Calculations on Ga vacancy near the interface of coherently strained Al0.25Ga0.75N on GaN(0001) (Ga-polar (0001) GaN/Al0.25Ga0.75N interface 1, 4.2 Å into the Al0.25Ga0.75N, site with 4 N bonds) with hybrid DFT (HSE06) (remark: one site in one model; the defect moves or rebonds away from this site) yield a net magnetic moment (spin only) in charge state +3 of 0.00 Bohr magnetons and a shortest N···N separation across the vacancy, charge state +3 of 1.26 Å.
With HSE06+D3(BJ), we obtain for a near-interfacial H_i defect in the a-Al2O3/single-layer WSe2 heterostructure (site 0.4 Å deep in the WSe2 monolayer from interface 2, bound to 1 O (charge +1) or to 1 Al (charge -1)) (remark: one site in one model; its depth differs with its charge) a net magnetic moment (spin only) in charge state +1 of 0.00 Bohr magnetons, a distance from the H atom to its nearest bonded neighbor, O, in the +1 charge state of 0.964 Å and an IAO charge on the hydrogen atom (q = +1) of 0.41 e.
Calculations on near-interface V_S, amorphous SiO2 on 1L MoS2 (distance 1.5 Å from interface 1 into the MoS2 monolayer, site bonded to 3 Mo atoms) with HSE06+D3(BJ) (remark: one site in one model) yield a net magnetic moment (spin only) in charge state -2 of 2 Bohr magnetons, a shortest Mo···Mo separation across the vacancy, charge state -2 of 3.17 Å and a max. Hirshfeld spin per atom (Mo, q = -2) of 0.68 Bohr magnetons.
With hybrid DFT (HSE06), we obtain for substitutional oxygen on the carbon site in the vicinity of the polar-face 4H-SiC/SiO2 interface (depth 6.2 Å in 4H-SiC from interface 2, C-face (000-1) 4H-SiC/SiO2, 4-fold Si-coordinated site) (remark: one site in one model) a net magnetic moment (spin only) in charge state +2 of 0.00 Bohr magnetons, a distance from the O atom to its nearest bonded neighbor, Si, in the +2 charge state of 1.981 Å and an IAO charge on the oxygen atom (q = +2) of -0.74 e.
Calculations on an adatom of Pt on free-standing pentagonal monolayer PdSe2 with hybrid DFT (HSE06) (remark: the same atoms are lower as another defect; such sites, shapes and spins missed their lab check) yield a spin magnetic moment per supercell, charge state -1 of 1 Bohr magnetons, a minimum Pt–Se distance for defect charge -1 of 2.36 Å, a QB(Pt) at q = -1 of -0.06 e, a spin magnetic moment per supercell, charge state -2 of 0.0 Bohr magnetons, a minimum Pt–Se distance for defect charge -2 of 2.35 Å and a QB(Pt) at q = -2 of -0.11 e.
Calculations on one F atom on free-standing monolayer h-BN with a four-atom hole (one N and its three neighbours) (at the landing position) with HSE06-D3(BJ) on r2SCAN+rVV10 geometries (remark: bonds of the sheet break open) yield a net spin magnetic moment μs of 1 Bohr magnetons and a calculated band gap at Γ for a periodic sheet of 68 atoms of 1.90 eV.
With hybrid DFT (HSE06), we obtain for an O vacancy near the interface of SiO2 on Si3N4 (model 2) (interface 1, depth 4.2 Å into a-SiO2, 2 silicon neighbors) (remark: one site in one model) a net magnetic moment (spin only) in charge state +1 of 1 Bohr magnetons, a shortest Si···Si separation across the vacancy, charge state +1 of 4.04 Å and a max. Hirshfeld spin per atom (Si, q = +1) of 0.67 Bohr magnetons.
With hybrid DFT (HSE06), we obtain for an H interstitial near where Si3N4 meets the (1-100) face of GaN (4.6 Å deep in the amorphous Si3N4 measured from interface #2, number of bonds: 1 to N for charge +1 e, 1 to Si for charge -1 e) (remark: one site in one model) a net magnetic moment (spin only) in charge state 0 of 1 Bohr magnetons, a distance from the H atom to its nearest bonded neighbor, Si, in the 0 charge state of 1.788 Å, an IAO charge on the hydrogen atom (q = 0) of 0.01 e and a max. Hirshfeld spin per atom (H, q = 0) of 0.35 Bohr magnetons.
Calculations on an N dangling bond (backed by two Si and one Ga) with added H near the interface of Si3N4 on the polar faces of Al0.25Ga0.75N (1.3 Å into the amorphous Si3N4 from interface 1, the metal face, (0001), of Al0.25Ga0.75N against Si3N4) with hybrid DFT (HSE06) (remark: one site in one model) yield a net magnetic moment (spin only) in charge state 0 of 0.00 Bohr magnetons.
With hybrid DFT (HSE06), we obtain for an O interstitial near where Al2O3 meets the (0001) face of GaN (0.2 Å into the amorphous Al2O3 from interface 2, the N face, (000-1), of GaN against Al2O3, bonded to 3 Al at charge 0, bonded to 4 Al at charge -2) (remark: one site in one model; its depth differs with its charge) a net magnetic moment (spin only) in charge state -2 of 0.00 Bohr magnetons, a distance from the O atom to its nearest bonded neighbor, Al, in the -2 charge state of 1.940 Å and an IAO charge on the oxygen atom (q = -2) of -0.88 e.
Calculations on N substituting for O together with added H near the amorphous SiO2/amorphous InGaZnO4 interface (structural model 2) (at a depth of 6.4 Å in amorphous InGaZnO4 from interface 1) with hybrid DFT (HSE06) (remark: one site in one model; its depth differs with its charge) yield a net magnetic moment (spin only) in charge state 0 of 0.00 Bohr magnetons.
With hybrid DFT (HSE06), we obtain for a germanium vacancy close to the Ge(001)/GeO2 interface (7.9 Å into the Ge from interface 1, Ge coordination 4) (remark: one site in one model) a net magnetic moment (spin only) in charge state -2 of 0.00 Bohr magnetons and a shortest Ge···Ge separation across the vacancy, charge state -2 of 3.14 Å.
Calculations on an Al vacancy with added H near the interface of amorphous Al2O3 on amorphous InGaZnO4 (1.8 Å into the amorphous Al2O3 from interface 1) with hybrid DFT (HSE06) (remark: one site in one model) yield a net magnetic moment (spin only) in charge state -1 of 1 Bohr magnetons, a distance from the H atom to its nearest bonded neighbor, O, in the -1 charge state of 0.986 Å, an IAO charge on the hydrogen atom (q = -1) of 0.41 e and a max. Hirshfeld spin per atom (O, q = -1) of 0.58 Bohr magnetons.
With HSE06+D3(BJ), we obtain for interstitial H near the interface of h-BN on monolayer WSe2 (3.3 Å into the h-BN from interface 2, bonded to 1 N at charge +1, bonded to 2 B at charge -1) (remark: one site in one model) a net magnetic moment (spin only) in charge state -1 of 0.00 Bohr magnetons, a distance from the H atom to its nearest bonded neighbor, B, in the -1 charge state of 1.353 Å and an IAO charge on the hydrogen atom (q = -1) of -0.04 e.
Calculations on C on O's site with added H near the interface of amorphous HfO2 on amorphous InGa3Zn2O8 (6.8 Å into the amorphous InGa3Zn2O8 from interface 2) with hybrid DFT (HSE06) (remark: one site in one model; the passivant doesn't stay bonded at the defect) yield a net magnetic moment (spin only) in charge state +7 of 0.00 Bohr magnetons.
Calculations on Mo-substitutional Lu in freestanding ML 2H-MoS2 with hybrid DFT (HSE06) (remark: the spin is unsure; may be a broken-symmetry spin state; such sites, shapes and spins missed their lab check) yield a spin magnetic moment per supercell, charge state +1 of 0.0 Bohr magnetons.
With hybrid DFT (HSE06), we obtain for Mg on Al's site near the interface of amorphous Al2O3 on amorphous InGa3Zn2O8 (0.0 Å into the amorphous InGa3Zn2O8 from interface 1, at a site bonded to 5 O) (remark: one site in one model) a net magnetic moment (spin only) in charge state -1 of 0.00 Bohr magnetons, a distance from the Mg atom to its nearest bonded neighbor, O, in the -1 charge state of 1.872 Å and an IAO charge on the magnesium atom (q = -1) of 1.70 e.
Calculations on O_i point defect near the interface of a-HfO2 on a-Al2O3 (charge-dependent bonding (+2: 2 Al + 1 Hf, -2: 3 Al), 1.7 Å within a-Al2O3 from interface 1) with hybrid DFT (HSE06) (remark: one site in one model) yield a net magnetic moment (spin only) in charge state 0 of 0.00 Bohr magnetons, a shortest bond length of the O atom, to O, charge state 0 of 1.411 Å and an IAO charge on the oxygen atom (q = 0) of -0.47 e.
With hybrid DFT (HSE06), we obtain for interstitial hydrogen near the interface of SiO2 with Si0.75Ge0.25(110) pseudomorphically strained to Si (depth 2.2 Å in Si0.75Ge0.25 (interface 1), 2-fold Si coordination for q = +1, 1-fold for q = -1) (remark: one site in one model) a net magnetic moment (spin only) in charge state -1 of 0.00 Bohr magnetons, a distance from the H atom to its nearest bonded neighbor, Si, in the -1 charge state of 1.500 Å and an IAO charge on the hydrogen atom (q = -1) of -0.10 e.
Calculations on the O-centered Hf₂O dangling bond near the monolayer WS2–amorphous HfO2 interface after H addition (at a depth of 1.5 Å in amorphous HfO2 from interface 2) with HSE06+D3(BJ) (remark: one site in one model) yield a net magnetic moment (spin only) in charge state 0 of 0.00 Bohr magnetons.
Calculations on an N vacancy with added H near the interface of Al2SiO5 on GaN(0001) (0.8 Å into the GaN from interface 2, the N face, (000-1), of GaN against Al2SiO5) with hybrid DFT (HSE06) (remark: one site in one model; its depth differs with its charge) yield a net magnetic moment (spin only) in charge state -1 of 1 Bohr magnetons, a distance from the H atom to its nearest bonded neighbor, Si, in the -1 charge state of 1.447 Å, an IAO charge on the hydrogen atom (q = -1) of -0.21 e and a max. Hirshfeld spin per atom (Ga, q = -1) of 0.21 Bohr magnetons.
With r2SCAN+rVV10, we obtain for one N atom on free-standing monolayer 1H-MoS2 lacking two S atoms, one from each face and as near each other as possible (at the maximum of the minimum-energy path through the sheet) (remark: bonds of the sheet break open) a net spin magnetic moment μs of 1 Bohr magnetons.
Calculations on an N dangling bond (backed by three Ga) with added F near the interface of SiO2 on the polar faces of GaN (1.1 Å into the GaN from interface 2, the N face, (000-1), of GaN against SiO2) with hybrid DFT (HSE06) (remark: one site in one model; the passivant doesn't stay bonded at the defect; the defect moves or rebonds away from this site) yield a net magnetic moment (spin only) in charge state -2 of 0.00 Bohr magnetons, a distance from the F atom to its nearest bonded neighbor, Si, in the -2 charge state of 1.833 Å and an IAO charge on the fluorine atom (q = -2) of -0.50 e.
With hybrid DFT (HSE06), we obtain for C on an outer site of N in free-standing monolayer WSi2N4 (remark: such sites, shapes and spins missed their lab check) a spin magnetic moment per supercell, charge state -1 of 0.0 Bohr magnetons, a minimum C–Si distance for defect charge -1 of 1.76 Å and a QB(C) at q = -1 of -2.84 e.
Calculations on H interstitial close to the Si(001)/Al2O3 interface (6.3 Å into the amorphous Al2O3 from interface 1, the upper (001) face of Si against Al2O3, bonded to 1 O at charge +1, bonded to 2 Al at charge -1) with hybrid DFT (HSE06) (remark: one site in one model) yield a net magnetic moment (spin only) in charge state +1 of 0.00 Bohr magnetons, a distance from the H atom to its nearest bonded neighbor, O, in the +1 charge state of 1.006 Å and an IAO charge on the hydrogen atom (q = +1) of 0.38 e.
Calculations on an O vacancy near the interface of a SiO2 layer on the polar faces of Al0.25Ga0.75N (interface 2 between Al0.25Ga0.75N (N face, (000-1)) and amorphous SiO2, 5.8 Å into the SiO2, 2 Si nearest neighbours) with hybrid DFT (HSE06) (remark: one site in one model) yield a net magnetic moment (spin only) in charge state +2 of 0.00 Bohr magnetons and a shortest Si···Si separation across the vacancy, charge state +2 of 4.74 Å.
With hybrid DFT (HSE06), we obtain for a Ga dangling bond (backed by two As and one O) with added SH near the interface of Al2O3 on Ga-terminated GaAs(001) (0.7 Å below interface 1 on the GaAs side, top Al2O3/cation-terminated GaAs(001) interface) (remark: one site in one model; the passivant also bonds to other atoms) a net magnetic moment (spin only) in charge state 0 of 0.00 Bohr magnetons.
Calculations on an O vacancy with 2 N in place of 2 O beside it near the interface of amorphous Al2O3 on β-Ga2O3(-201) (distance into β-Ga2O3 from interface 1: 1.1 Å) with hybrid DFT (HSE06) (remark: one site in one model; involves a charge at which two N have bonded as N2 or its anion; the defect moves or rebonds away from this site) yield a net magnetic moment (spin only) in charge state +6 of 0.00 Bohr magnetons.
With hybrid DFT (HSE06), we obtain for an As-for-Si substitution at the (Si2O)≡Si• dangling-bond site near HfO2 on Si(001) (at a depth of 0.5 Å in Si, measured from interface 1 between its upper (001) face and HfO2) (remark: one site in one model) a net magnetic moment (spin only) in charge state 0 of 0.00 Bohr magnetons, a distance from the As atom to its nearest bonded neighbor, O, in the 0 charge state of 1.836 Å and an IAO charge on the arsenic atom (q = 0) of 0.38 e.
With hybrid DFT (HSE06), we obtain for near-interface As_Ga in the pseudomorphic In0.5Ga0.5As/InP(001) heterostructure (in In0.5Ga0.5As, 8.1 Å from interface 1, bonded to 4 As atoms) (remark: one site in one model) a net magnetic moment (spin only) in charge state 0 of 0.00 Bohr magnetons, a shortest bond length of the As atom, to As, charge state 0 of 2.587 Å and an IAO charge on the arsenic atom (q = 0) of 0.21 e.
With DFT (r2SCAN), we obtain for an extra Sr atom in hydrogenated amorphous silicon carbide (SiC:H) with 42% H (charge 0, mean over cells) (remark: the glass is a bond-switching model) an initial-state total magnetic moment for migration of 0.0 Bohr magnetons, a distance between Sr and the closest neighboring atom in the initial configuration for migration of 2.50 Å and an initial-state strain energy of the glass matrix for migration of 3.38 eV.
Calculations on Br/graphene (one Br atom, pristine free-standing sheet) (at the landing position) with RPBE-D3(0) on r2SCAN+rVV10 geometries (remark: the spin state depends on the k-mesh) yield a net spin magnetic moment μs of 0.75 Bohr magnetons.